| crystal | case | theory | remark | magnetic moment from the integrated net spin density [Bohr magnetons] | largest absolute site moment pointing against the main moment, in its PAW sphere [Bohr magnetons] | largest site-projected magnetic moment, absolute value within its PAW sphere [Bohr magnetons] |
|---|---|---|---|---|---|---|
| single Ne atom on free-standing monolayer 1H-MoS₂ with two S vacancies, one per face, as close together as possible | at the TS for diffusion through the layer | RPBE-D3(0) on r2SCAN+rVV10 geometries | bonds of the sheet break open | 2 | 0.94 | 1.38 |